Simulation summary

Cr5Re (P2/m) by DFT (r2SCAN) (remark: doubtful) => electronic density of states near the Fermi level (within about 0.4 eV) 0.554 states/eV per atom, spin polarization near the Fermi level 27.04 %, maximum zone-centre phonon frequency ω_max of the modelled cell 314.2 cm-1, maximum site-projected spin moment 2.373 Bohr magnetons
ordered Mg0.75Zn0.25S0.5Te0.5 (C2) by DFT-PBEsol => average high-frequency dielectric constant 5.649, directionally averaged long-wavelength refractive index 2.377
SrCaMgN6C6O6 (R3) by optB88-vdW => harmonic average of the effective mass of holes over crystal directions 2.776 m₀
LaPd2Sc (P4/mmm) by MACE-MPA-0 (machine-learned potential) => Voigt–Reuss–Hill shear modulus 24.96 GPa, Hill-averaged Young's modulus 67.09 GPa, C11 96.17 GPa, C12 53.89 GPa, C13 55.44 GPa, C33 127.8 GPa
BeInAlSe3S (P1) by DFT-PBEsol => harmonic average of the effective mass of holes over crystal directions 0.432 m₀, Voigt–Reuss–Hill shear modulus 25.90 GPa, Hill-averaged Young's modulus 65.43 GPa, maximum zone-centre phonon frequency ω_max of the modelled cell 520.2 cm-1, mixing energy relative to BeInAlSe4 and BeInAlS4 in the I-4 structure 3.184 meV/atom, νH 0.263
ordered Sc2Se1.5S0.5Te (C2) by r²SCAN+D3(BJ) => average high-frequency dielectric constant 9.359, directionally averaged long-wavelength refractive index 3.059
Al2CrZn (I-4m2), constrained to the WZnAl2 lattice by PET-OMat-S (machine-learned potential) (remark: without LO-TO splitting) => maximum zone-center phonon frequency (no LO-TO splitting) 304 cm-1
As2BaCoNi (I-4m2) by SevenNet-0 (machine-learned potential) => formation energy -0.7 eV/atom
AuIn2Ni (P-3m1) by DFT (r2SCAN) => density ρ 10.24 g/cm3, mean nearest-neighbour distance 2.625 Å, a 4.178 Å, lattice constant c 5.205 Å, In-site bond length averaged over the 6 nearest neighbours 2.747 Å
wurtzite ZnTe (P63mc), +3% uniaxial strain along [0001] by bond-order (force field) => ΔE vs. the undeformed cell 5.230 meV/atom, axial stress under uniaxial loading (tensile positive) 1.993 GPa
CdMg2S2Se (R3m) by PET-OMAD-S (machine-learned potential) => minimum optical phonon frequency ω_min at the Γ point (imaginary modes negative) 43.46 cm-1
beta-GaSe, uniaxially strained by +0.75% along [1-100] by rVV10 => minimum optical phonon frequency ω_min at the Γ point (imaginary modes negative) 17.38 cm-1